Calculated properties

With DFT (r2SCAN), we obtain for chromium incorporated on the iron sublattice in Pd5Fe4 (space group I4/mmm) (substitution level 1/12) an average DOS within approximately ±0.4 eV of the Fermi level of 0.700 states/eV per atom, a spin polarization near EF of -46.95 %, a total magnetic moment per cell of 43.22 Bohr magnetons and a maximum local spin moment of 3.424 Bohr magnetons.
Calculations on the (100) surface of Pd7InSb2 (space group I4/mmm) (6.0 Å film) with PET-MAD-S 1.6 (machine-learned potential) yield a surface energy σ of 1.21 J m-2.
Calculations on the (101) surface of CsAlTe2 (space group I4/mcm) (13.9 Å film) with vdW-DF3-opt2 yield a CBM depth below vacuum of 2.51 eV.
With r²SCAN+D3(BJ), we obtain for a neutral F interstitial in TaSn2SSe5 (space group Cm) (27-atom cell) an average DOS within approximately ±0.4 eV of the Fermi level of 0.235 states/eV per atom.
Calculations on iron incorporated on the tantalum sublattice in tantalum disilicide (space group P3_212) (substitution level 1/9) with DFT (PBEsol) yield a ΔE_sub of 1.56 eV.
Calculations on the Al4Ni2PtIr(100) surface (space group I4mm) (10.1 Å thin film) with DFT-LDA yield a work function φ of 5.07 eV.
With DFT (r2SCAN), we obtain for Y4CSeS (space group Imma) an average DOS within approximately ±0.4 eV of the Fermi level of 0.495 states/eV per atom and a ΔE_mix vs. Cmmm Y4CS2 and Cmmm Y4CSe2 of 12.72 meV per atom.
Calculations on CrTa2B2 (space group P4/mbm) with r²SCAN+rVV10 yield an average DOS within approximately ±0.4 eV of the Fermi level of 0.263 states/eV per atom.